First-principles data

## isolated neutral B–Xe atom pair, lowest-energy state found, zero impact parameter, as a function of c.m. collision energy
scalar-relativistic Hartree-Fock results
remark: not checked against measurements
minimum internuclear distance at a collision energy of 1 eV: 2.411 Å
minimum internuclear distance at a collision energy of 3 eV: 1.938 Å
minimum internuclear distance at a collision energy of 10 eV: 1.514 Å
minimum internuclear distance at a collision energy of 30 eV: 1.225 Å
minimum internuclear distance at a collision energy of 100 eV: 0.904 Å
minimum internuclear distance at a collision energy of 300 eV: 0.642 Å

## an isolated pair of neutral Cr and Cs atoms, lowest electronic state found, head-on collision, by centre-of-mass energy
scalar-relativistic CCSD(T) results
remark: not checked against measurements; less sure, as one determinant describes the pair poorly
minimum internuclear distance at a collision energy of 1 eV: 2.303 Å
minimum internuclear distance at a collision energy of 3 eV: 2.050 Å
minimum internuclear distance at a collision energy of 30 eV: 1.443 Å
minimum internuclear distance at a collision energy of 300 eV: 0.874 Å

## isolated neutral Al–Ga atom pair, lowest-energy state found, zero impact parameter, as a function of c.m. collision energy
scalar-relativistic LDA results
remark: not checked against measurements
minimum internuclear distance at a collision energy of 1 eV: 1.778 Å
minimum internuclear distance at a collision energy of 3 eV: 1.663 Å
minimum internuclear distance at a collision energy of 10 eV: 1.441 Å
minimum internuclear distance at a collision energy of 30 eV: 1.173 Å
minimum internuclear distance at a collision energy of 100 eV: 0.894 Å
minimum internuclear distance at a collision energy of 300 eV: 0.682 Å

## an isolated pair of neutral N and O atoms, lowest electronic state found, head-on collision, by centre-of-mass energy
scalar-relativistic r2SCAN results
remark: not checked against measurements
minimum internuclear distance at a collision energy of 1000 eV: 0.2326 Å
minimum internuclear distance at a collision energy of 3000 eV: 0.1281 Å

## isolated neutral Zn–Xe atom pair, lowest-energy state found, zero impact parameter, as a function of c.m. collision energy
scalar-relativistic ωB97M-V results
remark: not checked against measurements
minimum internuclear distance at a collision energy of 1000 eV: 0.649 Å
minimum internuclear distance at a collision energy of 3000 eV: 0.4618 Å

## an isolated pair of neutral Al and Pb atoms, lowest electronic state found, head-on collision, by centre-of-mass energy
scalar-relativistic MP2 results
remark: not checked against measurements; lacks spin-orbit coupling, which matters here
minimum internuclear distance at a collision energy of 1 eV: 1.997 Å
minimum internuclear distance at a collision energy of 3 eV: 1.870 Å
minimum internuclear distance at a collision energy of 10 eV: 1.629 Å
minimum internuclear distance at a collision energy of 30 eV: 1.361 Å
minimum internuclear distance at a collision energy of 100 eV: 1.070 Å

## isolated neutral Al–Au atom pair, lowest-energy state found, zero impact parameter, as a function of c.m. collision energy
scalar-relativistic MP2 results
remark: not checked against measurements
minimum internuclear distance at a collision energy of 1 eV: 1.729 Å
minimum internuclear distance at a collision energy of 3 eV: 1.660 Å
minimum internuclear distance at a collision energy of 10 eV: 1.507 Å
minimum internuclear distance at a collision energy of 30 eV: 1.303 Å
minimum internuclear distance at a collision energy of 100 eV: 1.048 Å
minimum internuclear distance at a collision energy of 300 eV: 0.806 Å

## an isolated pair of neutral O and Bi atoms, lowest electronic state found, head-on collision, by centre-of-mass energy
scalar-relativistic r2SCAN results
remark: not checked against measurements; lacks spin-orbit coupling, which matters here
minimum internuclear distance at a collision energy of 1 eV: 1.532 Å
minimum internuclear distance at a collision energy of 3 eV: 1.481 Å
minimum internuclear distance at a collision energy of 10 eV: 1.366 Å
minimum internuclear distance at a collision energy of 30 eV: 1.200 Å
minimum internuclear distance at a collision energy of 100 eV: 0.962 Å

## isolated neutral As–Tc atom pair, lowest-energy state found, zero impact parameter, as a function of c.m. collision energy
scalar-relativistic CCSD(T) results
remark: not checked against measurements
minimum internuclear distance at a collision energy of 1 eV: 1.788 Å
minimum internuclear distance at a collision energy of 3 eV: 1.712 Å
minimum internuclear distance at a collision energy of 10 eV: 1.564 Å
minimum internuclear distance at a collision energy of 30 eV: 1.365 Å
minimum internuclear distance at a collision energy of 300 eV: 0.862 Å
minimum internuclear distance at a collision energy of 1000 eV: 0.623 Å

## isolated neutral Cs–Tl atom pair, lowest-energy state found, zero impact parameter, as a function of c.m. collision energy
scalar-relativistic LDA results
remark: not checked against measurements; lacks spin-orbit coupling, which matters here
minimum internuclear distance at a collision energy of 1 eV: 2.477 Å
minimum internuclear distance at a collision energy of 3 eV: 2.264 Å
minimum internuclear distance at a collision energy of 10 eV: 1.955 Å
minimum internuclear distance at a collision energy of 30 eV: 1.646 Å
minimum internuclear distance at a collision energy of 100 eV: 1.318 Å

## isolated neutral O–Se atom pair, lowest-energy state found, zero impact parameter, as a function of c.m. collision energy
scalar-relativistic MP2 results
remark: not checked against measurements
minimum internuclear distance at a collision energy of 1 eV: 1.281 Å
minimum internuclear distance at a collision energy of 3 eV: 1.243 Å
minimum internuclear distance at a collision energy of 10 eV: 1.153 Å
minimum internuclear distance at a collision energy of 30 eV: 1.018 Å
minimum internuclear distance at a collision energy of 100 eV: 0.824 Å
minimum internuclear distance at a collision energy of 300 eV: 0.613 Å

## isolated neutral Zn–Hg atom pair, lowest-energy state found, zero impact parameter, as a function of c.m. collision energy
scalar-relativistic ωB97M-V results
remark: not checked against measurements
minimum internuclear distance at a collision energy of 1000 eV: 0.671 Å
minimum internuclear distance at a collision energy of 3000 eV: 0.4952 Å

## single gas-phase pair of neutral Ru atoms, lowest-energy state found, zero impact parameter, as a function of c.m. collision energy
scalar-relativistic LDA results
remark: not checked against measurements
minimum internuclear distance at a collision energy of 1 eV: 1.572 Å
minimum internuclear distance at a collision energy of 3 eV: 1.537 Å
minimum internuclear distance at a collision energy of 10 eV: 1.449 Å
minimum internuclear distance at a collision energy of 30 eV: 1.312 Å
minimum internuclear distance at a collision energy of 100 eV: 1.109 Å
minimum internuclear distance at a collision energy of 300 eV: 0.904 Å

## isolated neutral Mg–Br atom pair, lowest-energy state found, zero impact parameter, as a function of c.m. collision energy
scalar-relativistic MP2 results
remark: not checked against measurements; the basis may hold a barely bound electron too tightly
minimum internuclear distance at a collision energy of 300 eV: 0.697 Å

## isolated neutral N–Ti atom pair, lowest-energy state found, zero impact parameter, as a function of c.m. collision energy
scalar-relativistic MP2 results
remark: not checked against measurements
minimum internuclear distance at a collision energy of 1000 eV: 0.3445 Å
minimum internuclear distance at a collision energy of 3000 eV: 0.2117 Å

## isolated neutral O–K atom pair, lowest-energy state found, zero impact parameter, as a function of c.m. collision energy
scalar-relativistic MP2 results
remark: not checked against measurements
minimum internuclear distance at a collision energy of 1 eV: 1.519 Å
minimum internuclear distance at a collision energy of 3 eV: 1.409 Å
minimum internuclear distance at a collision energy of 10 eV: 1.187 Å
minimum internuclear distance at a collision energy of 30 eV: 0.967 Å
minimum internuclear distance at a collision energy of 100 eV: 0.749 Å
minimum internuclear distance at a collision energy of 300 eV: 0.559 Å

## isolated neutral H–Si atom pair, lowest-energy state found, zero impact parameter, as a function of c.m. collision energy
scalar-relativistic ωB97M-V results
remark: not checked against measurements
minimum internuclear distance at a collision energy of 1 eV: 1.028 Å
minimum internuclear distance at a collision energy of 3 eV: 0.961 Å
minimum internuclear distance at a collision energy of 10 eV: 0.819 Å
minimum internuclear distance at a collision energy of 30 eV: 0.628 Å
minimum internuclear distance at a collision energy of 100 eV: 0.3841 Å
minimum internuclear distance at a collision energy of 300 eV: 0.2197 Å

## isolated neutral Si–K atom pair, lowest-energy state found, zero impact parameter, as a function of c.m. collision energy
scalar-relativistic ωB97M-V results
remark: not checked against measurements
minimum internuclear distance at a collision energy of 1000 eV: 0.4306 Å
minimum internuclear distance at a collision energy of 3000 eV: 0.2675 Å

## isolated neutral Al–Cd atom pair, lowest-energy state found, zero impact parameter, as a function of c.m. collision energy
scalar-relativistic PBE0 results
remark: not checked against measurements
minimum internuclear distance at a collision energy of 1000 eV: 0.528 Å
minimum internuclear distance at a collision energy of 3000 eV: 0.3573 Å

## an isolated pair of neutral Cr and Zn atoms, lowest electronic state found, head-on collision, by centre-of-mass energy
scalar-relativistic r2SCAN results
remark: not checked against measurements
minimum internuclear distance at a collision energy of 1 eV: 2.002 Å
minimum internuclear distance at a collision energy of 3 eV: 1.803 Å
minimum internuclear distance at a collision energy of 10 eV: 1.524 Å
minimum internuclear distance at a collision energy of 30 eV: 1.252 Å
minimum internuclear distance at a collision energy of 100 eV: 0.972 Å
minimum internuclear distance at a collision energy of 300 eV: 0.735 Å

## isolated neutral B–Sc atom pair, lowest-energy state found, zero impact parameter, as a function of c.m. collision energy
scalar-relativistic PBE0 results
remark: not checked against measurements
minimum internuclear distance at a collision energy of 1 eV: 1.491 Å
minimum internuclear distance at a collision energy of 3 eV: 1.356 Å
minimum internuclear distance at a collision energy of 10 eV: 1.131 Å
minimum internuclear distance at a collision energy of 30 eV: 0.924 Å
minimum internuclear distance at a collision energy of 100 eV: 0.706 Å
minimum internuclear distance at a collision energy of 300 eV: 0.4939 Å

## an isolated pair of neutral Ni and Lu atoms, lowest electronic state found, head-on collision, by centre-of-mass energy
scalar-relativistic ωB97M-V results
remark: not checked against measurements
minimum internuclear distance at a collision energy of 1000 eV: 0.639 Å
minimum internuclear distance at a collision energy of 3000 eV: 0.465 Å

## isolated neutral In–Au atom pair, lowest-energy state found, zero impact parameter, as a function of c.m. collision energy
scalar-relativistic PBE0 results
remark: not checked against measurements
minimum internuclear distance at a collision energy of 1 eV: 1.994 Å
minimum internuclear distance at a collision energy of 3 eV: 1.912 Å
minimum internuclear distance at a collision energy of 10 eV: 1.748 Å
minimum internuclear distance at a collision energy of 30 eV: 1.539 Å
minimum internuclear distance at a collision energy of 100 eV: 1.269 Å
minimum internuclear distance at a collision energy of 300 eV: 1.012 Å

## isolated neutral Fe–Bi atom pair, lowest-energy state found, zero impact parameter, as a function of c.m. collision energy
scalar-relativistic LDA results
remark: not checked against measurements
minimum internuclear distance at a collision energy of 300 eV: 0.900 Å
minimum internuclear distance at a collision energy of 1000 eV: 0.663 Å
minimum internuclear distance at a collision energy of 3000 eV: 0.4838 Å